Task: estimate the LDA result for Cd4MgO8Zn3 (space group P1) (remark: doubtful: the gap is so narrow that the bands may be inverted).
Answer: hole effective mass (harmonic mean over directions) 0.219 m_e

Task: estimate the HSE12 result for Mg on the Li site in ordered K2.5Li0.5Sb (space group R-3m) (1 out of 4).
Answer: theoretical widest band gap in the vicinity of the Fermi level 0.803 eV and maximum atom-resolved spin moment 0.026 Bohr magnetons